## wurtzite GaN (space group P63mc), B on Ga's site next to Sc on Ga's site, charge 0, Cs symmetry
PBEsol at r²SCAN's lattice results
mean separation of the defect's boron atom from 3 neighbouring nitrogen atoms: 1.633 Å